crystal	space group	case	theory	result
W3Mo5	Imm2, no. 44	-	PBEsol	frequency of the lowest Γ-point optical mode (negative values denote imaginary frequencies) 101.3 cm⁻¹
UTi2	Fd-3m, no. 227	-	SevenNet-0 (machine-learned potential)	frequency of the lowest Γ-point optical mode (negative values denote imaginary frequencies) -120.9 cm⁻¹
ZrAu7	Fm-3m, no. 225	-	LDA	frequency of the lowest Γ-point optical mode (negative values denote imaginary frequencies) 59.99 cm⁻¹
BaIrRh2In4	R-3m	-	PBEsol	frequency of the lowest Γ-point optical mode (negative values denote imaginary frequencies) 68.81 cm⁻¹
HfTi3C3Si	R3m	-	MACE-MPA-0 (machine-learned potential)	frequency of the lowest Γ-point optical mode (negative values denote imaginary frequencies) 114.9 cm⁻¹
La6As2P3Te	C2/m	-	MACE-MPA-0 (machine-learned potential)	frequency of the lowest Γ-point optical mode (negative values denote imaginary frequencies) 60.78 cm⁻¹
ZrPo	P63/mmc	+1.5% uniaxial strain along [1-100]	PBEsol	frequency of the lowest Γ-point optical mode (negative values denote imaginary frequencies) 92.58 cm⁻¹
Mg2SnCdS4	C2/m	-	PBEsol	frequency of the lowest Γ-point optical mode (negative values denote imaginary frequencies) 70.40 cm⁻¹; direction-averaged optical dielectric constant 9.253; directionally averaged long-wavelength refractive index 3.042
Y5NiTe4	I4/m, no. 87	-	r2SCAN	frequency of the lowest Γ-point optical mode (negative values denote imaginary frequencies) -52.27 cm⁻¹
LaGaH4F2	I4/mmm, no. 139	-	PBEsol	frequency of the lowest Γ-point optical mode (negative values denote imaginary frequencies) -273.7 cm⁻¹
EuGaPb	P6_3/mmc, no. 194	-	SevenNet-0 (machine-learned potential)	frequency of the lowest Γ-point optical mode (negative values denote imaginary frequencies) 24.04 cm⁻¹
Zr6CAs	R-3, no. 148	-	HSE06	frequency of the lowest Γ-point optical mode (negative values denote imaginary frequencies) 56.50 cm⁻¹
Sc2N3	P-3m1	-	r2SCAN	frequency of the lowest Γ-point optical mode (negative values denote imaginary frequencies) -133.6 cm⁻¹
C8H12	C2/c, no. 15	-	rVV10	frequency of the lowest Γ-point optical mode (negative values denote imaginary frequencies) 58.99 cm⁻¹
La2FeIr4Pb3	P-4m2	-	r2SCAN	frequency of the lowest Γ-point optical mode (negative values denote imaginary frequencies) -51.74 cm⁻¹
CoPdB2	Pmc2_1, no. 26	-	PBEsol	frequency of the lowest Γ-point optical mode (negative values denote imaginary frequencies) 125.9 cm⁻¹